LiIr [P6̄m2, no. 187], monocrystalline, zero surface specularity, mean over crystallographic orientations
functional: r2SCAN+SOC + a Boltzmann size-effect model
remark: not checked against measurements; its bulk resistivity comes from a calculation that missed its lab check
thin-film resistivity at 295 K (5 nm thick): 568 μΩ cm
thin-film resistivity at 295 K (10 nm thick): 451 μΩ cm
thin-film resistivity at 295 K (20 nm thick): 390 μΩ cm
thin-film resistivity at 295 K (50 nm thick): 355 μΩ cm

CrB-type VB, J ⟂ [101̄] within the (111) surface plane, single crystal, Fuchs-Sondheimer-type diffuse surfaces with p = 0
functional: r2SCAN + a Boltzmann size-effect model
remark: not checked against measurements; its bulk resistivity comes from a calculation that missed its lab check
thin-film resistivity at 295 K (5 nm thick): 19.2 μΩ cm
thin-film resistivity at 295 K (10 nm thick): 14.3 μΩ cm
thin-film resistivity at 295 K (20 nm thick): 11.5 μΩ cm